| crystal | symmetry | system | expt. | method | remark | result |
|---|---|---|---|---|---|---|
| Bi2CuO4 | P4/ncc | Cu migration by the vacancy mechanism, charge: 2, path: the easiest | - | HSE06 on a learned potential's paths | - | diffusion energy barrier 1.67 eV |
| 3C-silicon carbide | #216 | migration of the N_Si–V_Si pair, singly positive, unpaired electrons: 2 | - | HSE06 | In r2SCAN a form with the empty site further from the guest, or the host further rearranged, lies up to 0.4 eV below the lowest compact form; In r2SCAN the search met a form with two or more host atoms on other elements' sites, 6.0 eV under the path's top; The r2SCAN search in 128 sites also met a path whose top is at only about 4.5 eV | barrier to long-range migration in three dimensions 5.62 eV; energy at the top of the highest solute-atom jump 5.42 eV |
| bcc molybdenum | #229 | migration of the Cr_Mo–V_Mo pair | Mo (phase not stated): activation energy of diffusion = 81.8 kcal/mol (single crystal, for Cr, 1273 to 1423 K, tracer) | r2SCAN | - | barrier to long-range migration in three dimensions 1.38 eV; energy at the top of the highest solute-atom jump 1.14 eV; activation energy of diffusion 4.41 eV; energy of vacancy formation 3.07 eV; solute–vacancy binding energy Eb (Eb > 0 for attraction) 0.03 eV |
| zinc-blende gallium(III) phosphide | - | Geᵢ diffusion, doubly positive | - | RPA+ on HSE06's orbitals | - | E_mig for diffusion in three dimensions 1.21 eV |
| GeO2 | P42/mnm | Ga migration by the interstitial mechanism, rutile, charge +3 | - | HSE06 | - | migration energy along [0 0 1] 0.42 eV |
| InP | F-43m | B migration by the vacancy mechanism, zinc-blende, on In's site, paired with a vacancy of In, charge -3 | - | HSE06 | - | barrier to long-range migration in three dimensions 2.84 eV; energy at the top of the highest solute-atom jump 2.84 eV |
| wurtzite zinc(II) oxide | - | Sᵢ diffusion, doubly positive | - | HSE06 | In earlier runs, with structures that HSE06 relaxed itself, its barrier was 1.14 eV, so r2SCAN's may not suit this or the later methods; this method missed its lab check | migration barrier in the (0 0 1) plane 1.30 eV |
| Sc2O3 | Ia-3 | Ta migration by the interstitial mechanism, bixbyite, charge +2, unpaired electrons: 3 | - | HSE06 | If the spin changes on the way, to 1 unpaired electrons, the barrier in r2SCAN could be as low as 2.02 eV; If the spin changes on the way, to 1 unpaired electrons, the barrier in HSE06 could be as low as 2.12 eV | barrier to long-range migration in three dimensions 2.29 eV |
| zinc-blende boron nitride | - | Alᵢ diffusion, triply positive | - | CCSD(T) embedded in RPA+ | this method missed its lab check | E_mig for diffusion in three dimensions 2.70 eV |
| GaAs | - | Cl migration by the interstitial mechanism, zinc-blende, charge -1 | - | RPA+ on r2SCAN's orbitals | not checked against measurements | E_mig for diffusion in three dimensions 0.82 eV |
| ordered ferroelectric HZO | - | Mgᵢ diffusion, doubly positive | - | HSE06 | this method missed its lab check | migration energy along the [1 0 0] direction 2.45 eV |
| Ba8 O24 Ti7 Zr1 | #107 | migration of the O vacancy, ion charge: -2, path: the easiest | - | r2SCAN on a learned potential's paths | - | diffusion energy barrier 0.80 eV |
| Cd2 O1 S1 | #122 | migration of the O vacancy, ion charge: -2, path: the easiest | - | r2SCAN on a learned potential's paths | - | diffusion energy barrier 1.52 eV |
| zinc-blende ZnS | #216 | Caᵢ diffusion, doubly positive | - | HSE06 | - | barrier to long-range migration in three dimensions 0.79 eV |
| diamond-cubic silicon | - | migration of the Ga_Si–V_Si pair, net charge 0, unpaired electrons: 1 | - | RPA+ on r2SCAN's orbitals | r2SCAN's gap at that k-point is only 0.24 eV in one structure, and the RPA is unsure at small gaps; The program warned of lost_moment and saved_state_not_lowest; this method missed its lab check | E_mig for diffusion in three dimensions 1.32 eV |
| anatase titania | #141 | migration of the Sc_Ti–V_Ti pair, net charge -5 | - | HSE06 | The guest and the vacancy have formal charges of one sign, so they may repel, and be kept together only by the definition | migration barrier in the (1 0 1̄) plane 2.42 eV; energy at the top of the highest solute-atom jump 2.42 eV |
| HfO2 | - | Mo migration by the interstitial mechanism, monoclinic, charge +2, unpaired electrons: 2 | - | r2SCAN | this method missed its lab check | migration energy along the [1 0 1] direction 2.84 eV |
| ordered zinc-blende InGaAs₂ | - | Heᵢ diffusion, net charge 0 | - | r2SCAN | - | migration barrier in the (0 0 1) plane 0.48 eV |
| zinc-blende ZnTe | - | Naᵢ diffusion, singly positive | - | HSE06 | this method missed its lab check | E_mig for diffusion in three dimensions 0.90 eV |
| orthorhombic disilicon dinitride oxide | #36 | Pdᵢ diffusion, net charge 0 | - | r2SCAN | - | migration energy along [0 0 1] 0.44 eV |
| AlAs | - | H migration by the interstitial mechanism, zinc-blende, charge +1 | - | RPA+ on HSE06's orbitals | - | E_mig for diffusion in three dimensions 0.59 eV |
| rutile stannic oxide | #136 | migration of the Sr_Sn–V_Sn pair, net charge -6 | - | HSE06 | The guest and the vacancy have formal charges of one sign, so they may repel, and be kept together only by the definition | barrier to long-range migration in three dimensions 2.47 eV |
| tetragonal STO | #140 | Sᵢ diffusion, net charge 0 | - | HSE06 | - | barrier to long-range migration in three dimensions 0.78 eV |
| rhombohedral LAO | #167 | Mnᵢ diffusion, net charge 0, unpaired electrons: 1 | - | r2SCAN | - | migration energy along [1 2 1̄] 2.15 eV; upper-bound migration barrier for 3D percolation 2.26 eV |